Calculated properties

Cu₃V [Pmmn]; DFT-LDA; cell volume per atom 11 Å3/atom
AlCo₃Ge₂Ti₂W [Pm]; GGA-PBEsol; heat of formation -0.4 eV/atom
Ge₃N [Cmmm]; rev-vdW-DF2; lowest zone-centre optic mode frequency (negative when imaginary) -142.8 cm^-1
BrCl₃Cs₂I₂Sn [Aem2]; GW (G0W0 from HSE06); calculated bandgap energy 3.5 eV
Cl₆GeMn₂ [P3̄1m]; DFT-LDA; lowest zone-centre optic mode frequency (negative when imaginary) 50.85 cm^-1
AlCaF₆ [Fm3̄m]; PET-MAD-S 1.6 (machine-learned potential); heat of formation -3.4 eV/atom
C₁₀H₈Br₂F₂Sb₂Ni [P1̄]; PBEsol+SOC; calculated bandgap energy 0.0 eV
Br₂F₂Ru [Cmmm]; rVV10 (remark: not the ground state; without LO-TO splitting); highest Γ-point phonon frequency 587 cm^-1